HSE06 ΔSCF on r2SCAN+rVV10 geometries predicts that a surface O atom (bonded to H and 3 Hf; donating an H bond to Cl; 1.2 Å below the adsorbate-free surface's top heavy atom) beside reacted WCl6 (split into Cl5W (on Hf and O) and Cl (on Hf)) on hydroxylated monoclinic HfO2(-111), with 2.3 terminal OH and 2.3 bridging OH per nm² (coverage 0.76 per nm²) (remark: its lab check passed, but had no case like this; other products may be lower) has an O 1s binding energy (referenced to the vacuum level of the adsorbate-free surface, calibrated to one measured line) of 537.00 eV and an O 1s relative binding energy (substrate line set to zero) of 1.80 eV. r2SCAN ΔSCF on r2SCAN+rVV10 geometries predicts that a C atom (in C2H6Al; bonded to 3 H and Al; one of 2 alike) of the adsorbed product of the step AlMe3 → AlMe2* + Me* on Co(0001) (clean surface) (θ = 1.19 nm⁻²) (remark: its lab check passed, but had no case like this; the product may have lower forms) has an E<sub>B</sub>(C 1s) (E<sub>F</sub> = 0, calibrated to one experimental line) of 283.01 eV. DD-PBE0 on HSE06 geometries gives the (Va<sub>O</sub> + Si<sub>Hf</sub>) complex in ordered Hf<sub>0.5</sub>Zr<sub>0.5</sub>O<sub>2</sub> in Pc, #7 (polar orthorhombic phase, Hf and Zr in alternate (001) planes, charge +1, spin 1/2, on the O site with 2 Hf and 2 Zr at a mean 2.19 Å, about C1 symmetry, nucleus: Hf with 7 O at 2.07 to 2.26 Å, 3.77 Å from the atom with the most spin) (remark: hardly checked against measurements for such a metal; this charge is never the stable one; the isotropic part lacks core polarization) a ¹⁷⁷Hf isotropic hyperfine parameter a<sub>iso</sub> of 12.2 MHz and a ¹⁷⁷Hf dipolar HFC A<sub>dip</sub> (A∥ = A<sub>iso</sub> + 2A_dip) of 0.52 MHz. LAK on r2SCAN geometries predicts that an H atom (of a hydroxyl; nearest O at 1.003 and 1.59 Å; its O has Ga at 1.85 Å (which has 4 O), In at 2.20 Å (6 O)) at interstitial H (charge +1; as a hydroxyl; nearest metals Ga at 2.4 Å, Ga at 2.5 Å, In at 2.6 Å, Ga at 2.9 Å and In at 3.3 Å) in amorphous In-Ga oxide (In:Ga = 1:2) (remark: such values missed their lab check, which had only other elements; a learned potential made the glass; includes a lasting rearrangement of the glass) has an electric quadrupole coupling constant C_Q of the ²H nucleus of 0.182 MHz and a η<sub>Q</sub> of 0.11.